Task: estimate the DFT (r2SCAN) result for C on O's site next to Si on Hf's site in HfO2 (Pca21) (charge +4, at a 4-fold site of O, C1 symmetry).
Answer: mean distance from C to 2 O neighbours (for the defect's C) 1.279 Å, mean distance from Si to 2 O neighbours (for the defect's Si) 1.665 Å and net spin moment 0 μB